Computed values

At the r2SCAN+rVV10 level, 2H-WTe₂ (at 300 K) shows a cubic forces at classical thermal displacements percent of harmonic of 13, a four phonon percent of heat carrying phonons scattering of 4 and a tunnelling percent of conductivity of 0.00. At the r2SCAN+U level, O6 Sc1 Sr2 W1 (space group R-3) (remark: without LO-TO splitting) shows a highest zone-center phonon frequency of 825 cm-1. According to r2SCAN meta-GGA, As4 Cd1 Ga4 Se1 (space group R3m) (at 600 K) has a median free path (heat carriers) of 24 nm, a median speed (heat carriers) of 2.1 km/s and a median lifetime (heat carriers) of 11 ps. At the r2SCAN meta-GGA level, SrZn2WN4 (space group I-42m) shows a powder d of 19.3 pm/V, a largest d with pump and harmonic polarised alike of 26.4 pm/V and a Miller ratio of 0.115 pm/V.